Calculated properties

Sc/V co-doped tetragonal ZrO₂ (P42/nmc) with 9.38% Sc and 9.38% V on the cation sites, cell and ions relaxed to zero stress, single Zr₂₆Sc₃V₃O₆₄ SQS cell
functional: HSE06 on r2SCAN+rVV10 geometries
remark: not checked against measurements
theoretical band gap (counting any defect levels): 3.7 eV

a-In–Ga–Zn–O with cation ratio In:Ga:Zn = 1:3:2, O atom (bonded to 2 Ga and 1 Zn; 3.45 Å from the defect) at an O vacancy holding one H (charge -1; as H on metal; the missing O was bonded to 2 Ga and 1 Zn; nearest metals Ga at 1.5 Å, Ga at 1.7 Å, Zn at 2.3 Å, Ga at 3.2 Å and Ga at 3.3 Å)
functional: LAK on r2SCAN geometries
remark: such values missed their lab check; a learned potential made the glass; metals trap two of the electrons, and in HSE06 such forms are almost never as stable as charge +1
¹⁷O quadrupole coupling constant (C_Q): 3.88 MHz

V_O–N pair near the monoclinic HfO₂(001)/amorphous SiO₂ heterointerface, z = 5.9 Å into m-HfO₂, with z = 0 at interface 1
functional: HSE06
remark: one site in one model; this method missed its lab check
E(+4/+3) − E_v, m-HfO₂: 1.01 eV
E(+3/+2) − E_v, m-HfO₂: 1.17 eV
E(+2/+1) − E_v, m-HfO₂: 1.53 eV
E(+1/-1) − E_v, m-HfO₂: 2.10 eV

As vacancy near the Al₂O₃/cation-terminated In₀.₅Ga₀.₅As(001) interface, In₀.₅Ga₀.₅As side of interface 1 (upper cation-terminated (001) face, against Al₂O₃), 4.9 Å deep, coordinated by 2 Ga + 2 In
functional: HSE06
remark: one site in one model; the defect moves or rebonds away from this site; includes a wider rearrangement of the stack; this method missed its lab check
spacing of the (q/q−1) and (q+1/q) charge transition levels, U_eff = ε(q/q−1) − ε(q+1/q), at q = -2: -0.06 eV

amorphous SiO₂ with a surface OH density of 4.1 nm⁻², O atom (in ClOV; bonded to V; accepting an H bond from O) of the adsorbed product of the step O-H* + O-VOCl2* → (O)2VOCl* + HCl (earlier: VOCl3 binds at O-H and loses Cl as HCl), adsorbate coverage of 0.69 per nm²
functional: PBEsol ΔSCF on r2SCAN+rVV10 geometries
remark: not checked against measurements; one small patch, and a learned potential made the glass; the surface is metastable, as it has a lower form; the product may have lower forms
ΔBE(O 1s) vs. O bonded to V in VOCl₃(g): -0.94 eV

zinc-blende ZnSe, Ge_Se
functional: r2SCAN
remark: the spin is unsure
unpaired electron count at charge +4: 0.0

net deposition reaction Co(CO)₄ (g) + 6 SiH₂Cl₂ (g) -> CoSi₂ (s) + 4 SiHCl₃ (g) + 4 CO (g) + 4 H₂ (g)
functional: r2SCAN+rVV10//rev-vdW-DF2
remark: this method missed its lab check, putting depositions too far uphill
ΔE_elec of reaction: 0.66 eV
Gibbs free energy of reaction at 200 °C and 1 bar partial pressure of each gas: -2.22 eV
Gibbs free energy of reaction at 300 °C and 1 bar partial pressure of each gas: -2.75 eV
Gibbs free energy of reaction at 400 °C and 1 bar partial pressure of each gas: -3.28 eV

hydroxylated (001) face of monoclinic-phase HfO₂ bearing 7.6 bridging OH groups per square nanometer, C atom (bonded to H and 2 O) of intact adsorbed HCOOH, adsorbate coverage of 0.95 per nm²
functional: HSE06 ΔSCF on r2SCAN+rVV10 geometries
remark: not checked against measurements; at best metastable, as a reacted form is lower; less sure, as electrons probably drifted into a level that the hole pulls down
shift in carbon 1s binding energy from that of carbon bonded to H and 2 O in HCOOH vapour: -0.97 eV

amorphous InGaZnO4, reaction Ga-O + H2O → Ga-OH + H-O of one molecule with one Ga-O bond, at one 1.91 Å bond picked for a low transition state, with the attacked Ga bonded to 5 O, and the leaving O to 2 Ga and 1 In at angles of 104° and 105° to the bond
functional: r2SCAN+rVV10
remark: a learned potential made the glass; other bonds change too; a higher saddle may lie on the way
ΔE_ZPE at the TS (vs. free gas + empty glass): 0.09 eV

MoO₂I₂* + B* → MoO₂I* + BI* on Mo(321) (16.2 B/nm² precoverage), lateral cell area: 1.11 nm²
functional: r2SCAN+rVV10//rev-vdW-DF2
remark: the same calculation in rev-vdW-DF2 missed its lab check on clean surfaces' barriers; the search may have missed a lower arrangement of the layer; the clean surface's value is doubtful
transition-state energy relative to that on the clean surface, both referenced to the gas phase: 4.52 eV

ZrSi2 (Cmcm), C49 structure, axes c < a < b, in tension along [001], other stresses relaxed
functional: r2SCAN
remark: past the first instability in r2SCAN
true stress at 25% elongation: 28.4 GPa
true stress at 27.5% elongation: 28.0 GPa

substitutional Sn on Ni sites at the (011) twin boundary of MnP-type NiSi, 1 solute atom per 0.66 nm²
functional: r2SCAN
remark: not checked against measurements
E_seg,min (from a substitutional site in bulk NiSi, negative if bound): -0.93 eV

germanium (111) surface, fully hydrogen-terminated with one H per top Ge atom, after adsorbing 3.2 HCl per nm², A = 1.25 nm² per surface cell
functional: r2SCAN+rVV10
remark: a rebuilt layer, which a real surface needn't reach; from a provisional projection
mean ICOHP of the intact back bonds to Ge before the modification (lifted surface Ge bonded to 1 Cl and 1 H of the added atoms): -5.29 eV
mean ICOHP of the intact back bonds to Ge after the modification (lifted surface Ge bonded to 1 Cl and 1 H of the added atoms): -5.35 eV

α-quartz germanium oxide, Hf_Ge-Hf_Ge associate, charge +1, spin 1/2, about C1 symmetry, nucleus: O with 1 Ge at 1.73 Å and 1 Hf at 1.92 Å, 2.68 Å from the atom with the most spin
functional: DD-PBE0 on HSE06 geometries
remark: a lower, rearranged state exists
isotropic hyperfine interaction with the oxygen-17 nucleus: -3.98 MHz
¹⁷O anisotropic HFCC A_aniso (A∥ = A_iso + 2A_aniso): -5.65 MHz
nuclear quadrupole coupling constant of ¹⁷O: -4.86 MHz
N↑ − N↓ in the atom's Voronoi cell: 0.028 electrons

Si–Si bond cleavage by water in the Si cluster model Si(SiH₃)F₂-SiH₃ in the aqueous phase, no extra explicit waters, [etchant] = 1 mol/L, direct path with no adduct formed
functional: PBE0-D3(BJ)/SMD//B3LYP-D4
remark: this method missed its lab check
Gibbs energy of activation at 25 °C taken as the largest increase from the reactants or any preceding minimum: 137.9 kJ/mol
log10 of the reaction rate per bond in 1/s from the Eyring equation for pure water at 25 °C: -11.4

the reaction Co(acac)2* → Co(CH3C(O)CHC(CH2)O)(acac)* + H* on Co/Si-terminated CoSi(100) precovered with 3.8 I per nm², 1.56 nm² cell, acac: acetylacetonate
functional: harmonic transition-state theory on r2SCAN+rVV10//rev-vdW-DF2
remark: the same calculation in rev-vdW-DF2 missed its lab check on clean surfaces' barriers; the energy of spin polarization is rev-vdW-DF2's; a pose with a barely broken bond is lower; an adsorbed state may be short-lived; the barrier may be too high, as the path starts above the reactants' lowest state; the search may have missed a lower arrangement of the layer; the slab's lower magnetic state isn't used; may be too fast, as any rise to the separated fragments isn't counted; may be bound too weakly, as this method favours another spin
decadic logarithm of the forward rate coefficient in s⁻¹ at 200 °C: 1.3
decadic logarithm of the forward rate coefficient in s⁻¹ at 300 °C: 3.1
decadic logarithm of the forward rate coefficient in s⁻¹ at 400 °C: 4.4

ordered In₀.₅Ga₀.₅As, primary knock-on gallium atom, CuAu-ordered zinc-blende lattice, recoiling atom coordinated by 4 As, 144-atom supercell at 0 K, launched along [0.32 -1 -0.62] (23° from the nearest bonded neighbour), 1.0 Å impact parameter on the As atom 2.3 Å ahead, one trajectory, recoil energy 24.8 eV
functional: r2SCAN molecular dynamics
potential energy relative to the perfect crystal at 654.65 fs: 13.33 eV
potential energy relative to the perfect crystal at 982.46 fs: 11.74 eV
potential energy relative to the perfect crystal at 1469.96 fs: 9.47 eV

thermal ALD of RuAl on Al-terminated RuAl(100) from Ru(dmbd)(CO)3, then Al(CH3CH(CH2)CH3)3, doses: 10 Pa for 2 s then 100 Pa for 10 s, with 5 s purges, dmbd: 2,3-dimethylbutadiene
functional: a mean-field microkinetic model on r2SCAN+rVV10//rev-vdW-DF2 (worse than guessing on published processes)
remark: this model missed its lab check; growth from the precursor alone may be false; the model has no sink for the precursor's carbon, so any that stays limits growth; no growth of RuAl, with solid Al2O3 favoured; that may be false, as this functional puts deposition too far uphill; the co-reactant alone keeps depositing its own metal; not yet steady
net Al gain per ALD cycle at a substrate temperature of 200 °C: 0.35 atoms/nm²
net Ru gain per ALD cycle at a substrate temperature of 200 °C: 0.00 atoms/nm²

diffusion of the interstitial C along the coincidence interface of C54 TiSi2(001) with Ru(0001), matched at 1:3 surface cells, rotated by 29.9°, Ru strained by 2% and 1.4%, with a the shortest axis and c the longest
functional: RPBE
remark: the same calculation in r2SCAN missed its lab check; an idealized interface
migration energy along [110]: 1.07 eV
in-plane hopping barrier perpendicular to [110]: 1.29 eV
minimum migration barrier over directions, relative to the bulk value: 0.23 eV
migration barrier in the easiest direction minus the bulk's, plus the segregation energy: -0.43 eV

the gas-phase abstraction Ru(CH2CHCHCH2)(PhEt) + F → Ru(cyclo[C(CHCH3)CHCHCHCHCH])(CH2CHCHCH2) + HF, PhEt: ethylbenzene
functional: PBE0-D3(BJ)//ωB97X-D3(BJ)
remark: the same calculation in ωB97M-V missed its lab check on transition metals' reaction enthalpies
298 K reaction enthalpy: -191.0 kJ/mol

clean alpha-Al₂O₃ (1-102), ordered monolayer of the carboxylic acid C5H10O2 (R-COOH → RCOO* + H*, R = butyl, H* on a surface anion), Γ = 2.74 molecules nm⁻², 2/cell
functional: rev-vdW-DF2
total number of gauche linkages in the tails: 1 per cell
mean number of surface anchoring bonds: 2 per molecule
mean bonding distance between oxygen in the molecule and aluminum in the surface: 1.90 angstrom

amorphous Ga-Zn-O with Ga:Zn = 2:1, 14 O atoms (those within 4 Å of the defect) at an O vacancy holding one H (charge -1; as H on metal; the missing O was bonded to 2 Ga and 1 Zn; nearest metals Ga at 1.8 Å, Ga at 1.9 Å, Ga at 3.1 Å, Ga at 3.1 Å and Zn at 3.3 Å)
functional: r2SCAN
remark: not checked against measurements; a learned potential made the glass; metals trap two of the electrons; without the cell's charged background, about 0.2 eV higher per unit of positive charge
mean initial-state O 1s core-level shift (CLS) in binding energy vs. the same atoms without the defect: 0.14 eV

zinc-blende aluminium arsenide, Ni_Al, neutral defect with 3 unpaired electrons
functional: HSE06
minimum nickel–arsenic separation r_min: 2.39 angstrom
spring constant for stretching between nickel and the closest arsenic atom: 5.1 eV/Å²
interatomic distance r between Ni and its 2nd–4th closest As atoms: 2.40 angstrom
Ni–As stretching force constant for the 2nd to 4th nearest As atoms: 4.2 eV/Å²

CH₂OH on Al/Cu-terminated θ-CuAl₂(101)
functional: rev-vdW-DF2
remark: this method missed its lab check
formation energy w.r.t. CH₄(g) + H₂O(g) + H₂(g): 1.01 eV

silicon nitride wet-etch step in which aqueous HF with acetic acid breaks the Si-N bond of the model cluster Si(NH₂)₂(OH)-NHSiH₃, reactants plus 3 explicit H2O, preformed etchant complex conc. 1 M, associative mechanism, alt. to lowest path found
functional: ωB97M-V/C-PCM//B3LYP-D4
remark: this method missed its lab check; ωB97M-V's Si-N barriers are far below those from measured etch rates
Gibbs energy of activation at 25 °C taken as the largest increase from the reactants or any preceding minimum: 59.6 kJ/mol

polar orthorhombic (Pca21) Hf0.5Zr0.5O2 with La on 6.25% of the cation sites and Cl on 3.12% of the anion sites, stress-free, one quasi-random Hf15Zr15La2O62Cl2 cell, single domain, axis 1 the long one and 3 along the polarization as counted from fluorite
functional: r2SCAN+rVV10
remark: not checked against measurements
piezoelectric strain constant d33: -2.8 pm/V
piezoelectric strain constant d31: -2.4 pm/V
piezoelectric strain constant d32: -3.2 pm/V
piezoelectric strain constant d15: -2.6 pm/V
piezoelectric strain constant d24: 8.1 pm/V
effective piezoelectric coefficient d33,f of a clamped film along c: -4.62 pm/V

CH₃OH* dissociation into CH₃* and OH* on Ir(211) with 9.1 preadsorbed CO per nm², lateral cell area: 1.09 nm²
functional: harmonic transition-state theory on RPBE//rev-vdW-DF2
remark: only an estimate, as no saddle converged
log10 of the reverse rate constant in s⁻¹ at 300 °C, per site at unit coverages: 1.3
log10 of the reactive sticking probability at 300 °C, assuming no blocking by the layer: -26.4

C (Fd-3m), Be on C's site next to a vacancy of C, charge -1, spin 1/2, about Cs symmetry, nucleus: C with 4 C at 1.53 to 1.54 Å, 2.43 Å from the atom with the most spin, mean of 2 alike
functional: HSE06
isotropic ¹³C hyperfine coupling constant: 26.8 MHz
dipolar part of the ¹³C hyperfine interaction, (A∥ − A_iso)/2: 4.20 MHz
N↑ − N↓ in the atom's Voronoi cell: 0.032 electrons
s-projected spin magnetization within the atom's PAW sphere: 0.004 electrons
integrated p spin density inside the atomic PAW sphere: 0.020 electrons

amorphous In-Zn oxide (In:Zn = 1:5), O atom (bonded to 1 In and 3 Zn; 2.95 Å from the defect) at an O vacancy holding two H (charge +2; as one H on metal and a hydroxyl; the missing O was bonded to 4 Zn; nearest metals Zn at 1.9 Å, Zn at 2.0 Å, Zn at 2.2 Å, Zn at 2.4 Å and Zn at 2.7 Å)
functional: r2SCAN
remark: such values missed their lab check; a learned potential made the glass
¹⁷O quadrupole coupling constant (C_Q): 2.92 MHz
EFG tensor asymmetry: 0.82

a (111) superlattice of rock-salt MgO and BeO, 4 and 2 cation planes in turn, stress-free, space group P21/m, pseudocubic axes a ≤ b ≤ c
functional: LDA
remark: not checked against measurements
lattice parameter along the a axis: 3.954 angstrom
unit-cell edge length b: 3.954 angstrom
lattice parameter c: 4.382 angstrom
V_f.u.: 17.12 Å^3
max. cell-angle deviation from 90°: 2.3 deg

atomic F on the Si/Ti-terminated TiSi(210) surface, axes b < c < a, the most weakly bound atom of an adsorbed layer of 10.3 F atoms/nm² (10 per cell), with the others left on the surface, most stable site
functional: rev-vdW-DF2
remark: metastable, as a structure with a displaced host atom lies lower
lowest of the three F normal-mode frequencies in a rigid host: 168 cm^-1
F vibrational frequency (second highest of three modes, frozen lattice): 238 cm^-1
wavenumber ν̃ of the highest of three localised fluorine vibrations in a static lattice: 395 cm^-1

a-In–Ga–Zn–O with cation ratio In:Ga:Zn = 1:2:1, Ga atom (bonded to 4 O; 3.18 Å from the defect) at an O vacancy with two H 2.2 and 4.7 Å away (charge +2; as one H on metal and a hydroxyl; the missing O was bonded to 2 In, 1 Ga and 1 Zn; the metals nearest to the vacant site are Zn at 2.0 Å, Ga at 2.1 Å, In at 2.5 Å, In at 2.9 Å and Ga at 3.2 Å)
functional: HSE06 on r2SCAN geometries
remark: such values missed their lab check; a learned potential made the glass
C_Q(⁷¹Ga): 15.1 MHz